DFT results

- Pt2PdNi4 intermetallic (R3m), (11-20) face, 5.3 Å film: r²SCAN avg. NN distance rNN 2.458 Å, z_max − z_min of the slab's atomic positions 4.096 Å, shortest interatomic distance 2.355 Å
- hafnium gallium nitride (Hf3GaN) (Cmcm), neutral interstitial H atom, 30-atom cell: GGA-PBEsol electronic DOS in a window of about ±0.4 eV centered on the Fermi energy 0.477 states/eV per atom
- molybdenum bromide (MoBr4) (C2/m), neutral vacancy on the Br sublattice (site 2 of 3), 30-atom cell: r2SCAN+rVV10 total spin moment per cell 7 Bohr magnetons, maximum spin magnetic moment on a single atom 0.949 Bohr magnetons
- ordered Mg0.25Cd0.5Zn0.25Te0.5S0.5 (Cmm2): PET-OMAD-S (machine-learned potential) V/N 27.2 Å³/atom